Simulation summary

According to optPBE-vdW, the point defect Mg_{Hf} in dihafnium sulfide [P63/mmc] (on 1 of 16 sublattice sites) (remark: doubtful: it includes the strain energy of another functional's geometry) has a substitutional energy of 0.55 eV.